Simulation summary

SnO2 (space group P42/nmc), on the lattice of ZrO2 by DFT-PBE → Voigt–Reuss–Hill shear modulus 35.19 GPa, E_Hill 99.16 GPa, elastic stiffness c11 271.0 GPa, elastic stiffness c12 235.3 GPa, elastic stiffness c13 89.62 GPa [experiment: unstrained SnO2 (P42/mnm): shear modulus 101.7 GPa, Young's modulus 233 GPa]